crystal, symmetry, theory, result
ZrW3N6, "P63/mcm, No. 193", DFT (r2SCAN), volume per atom 11.9 A^3/atom
TiCd2, "P-3m1, No. 164", DFT-PBEsol, enthalpy of formation 0.06 eV atom⁻¹